r2SCAN gives the point defect Zr_Na in NaTh3 (Pm-3m, cubic) (1 in 8) (remark: doubtful) a substitution energy of -1.24 eV.
PBEsol gives the point defect Ca_K in F4KLa (Pmn21, orthorhombic) (1 in 4) a substitution energy of 0.81 eV.
PET-MAD-S 1.6 (machine-learned potential) predicts that the point defect Au_Cu (next to 8 Al and 3 Co) in Al6CoCu2Ni (P3m1, trigonal) (1 in 6) has a substitution energy of -0.12 eV.
revPBE predicts that the point defect Nb_Ti (site 2 of 2) in HfO8Ti2Zr (P2, monoclinic) (1 in 4) (remark: doubtful: it includes the strain energy of another functional's geometry) has a substitution energy of 2.01 eV.
SCAN predicts that the point defect S_N (site 2 of 4) in α-N4Si3 (1 in 16) (remark: doubtful: it includes the strain energy of another functional's geometry) has a substitution energy of 6.68 eV.
PET-OMat-S (machine-learned potential) gives the point defect Sb_Ta in Se4SnTa (P-3m1, trigonal) (1 in 4) (remark: doubtful: it includes the strain energy of another functional's geometry) a substitution energy of 1.22 eV.
PBE gives the point defect As_O (site 1 of 3) in Ir3O8W (Cmmm, orthorhombic) (1 in 16) (remark: doubtful) a substitution energy of 3.08 eV.
r²SCAN+SOC predicts that the point defect Zn_In (next to 6 Sb) in InSb (Cmcm, orthorhombic) (1 in 12) (remark: doubtful: it includes the strain energy of another functional's geometry) has a substitution energy of 0.62 eV.
MACE-MPA-0 (machine-learned potential) predicts that the point defect In_Pd in Cl4Cs2Pd (P4/mmm, tetragonal) (1 in 4) has a substitution energy of -0.69 eV.
SevenNet-0 (machine-learned potential) gives C substituting for B (site 1 of 2) in Rh6B2Sn5 (P-62m) (1 in 4) a substitution energy of 2.24 eV.
PET-OMat-S (machine-learned potential) predicts that Bi substituting for Se (next to 3 Mo) in TaMoSe4 (P-6m2) (1 in 16) (remark: doubtful: it includes the strain energy of another functional's geometry) has a substitution energy of 1.60 eV.
vdW-DF2 predicts that the point defect Sn_Y in F3Y (Pm-3m, cubic) (1 in 8) (remark: doubtful: it includes the strain energy of another functional's geometry) has a substitution energy of 8.78 eV.
rev-vdW-DF2 gives the point defect Ga_Si in ordered CoSi0.25Ge0.75 (R3, rhombohedral) (1 in 4) a substitution energy of 0.24 eV.
PBEsol gives Ge substituting for P (next to 2 Al and 2 Ga) in Ga4Al4P3As5 (Pm) (1 in 6) a substitution energy of 1.65 eV.
MACE-MPA-0 (machine-learned potential) gives the point defect Ge_Al (next to 10 Al and 2 Ni) in Al3Ni (Cmmm, orthorhombic) (1 in 24) a substitution energy of 0.46 eV.
PBE gives Al substituting for Cu in CuTi2S4 (I41/amd) (1 in 4) (remark: doubtful: it includes the strain energy of another functional's geometry) a substitution energy of -0.85 eV.
PBEsol predicts that the point defect Bi_Sn in MgAgAs-type AuScSn (1 in 8) has a substitution energy of 0.92 eV.
PET-OMat-S (machine-learned potential) predicts that the point defect Ca_Y in LaS3Y (P3m1, trigonal) (1 in 6) has a substitution energy of 1.39 eV.
optB88-vdW predicts that the point defect Bi_Se (site 1 of 2) in 4H(b)-Se2Ta (1 in 24) has a substitution energy of 2.02 eV.
LDA gives the point defect P_Ge in ordered Ge0.125Si0.875 (R3m, rhombohedral) (1 in 4) a substitution energy of 0.10 eV.
MACE-MPA-0 (machine-learned potential) gives the point defect S_N (site 4 of 4) in ordered Ge1.5Si1.5N4 (Imm2, orthorhombic) (1 in 16) a substitution energy of 3.64 eV.
AM05 gives the point defect I_S in Pb3S2Se (I4/mmm, tetragonal) (1 in 10) (remark: doubtful: it includes the strain energy of another functional's geometry) a substitution energy of 0.55 eV.
PET-MAD-S 1.6+D3(BJ) (machine-learned potential) predicts that Sn substituting for As (site 3 of 3) in In6PAs5 (P2) (1 in 10) has a substitution energy of 1.60 eV.
r2SCAN gives the point defect N_O in rutile O2Ru (1 in 16) a substitution energy of 2.57 eV.